Simulation summary

When Pd3 Pt6 Sc2 Y1 (space group C2/m, monoclinic) is calculated with PBEsol, the ΔHf is -0.98 eV per atom.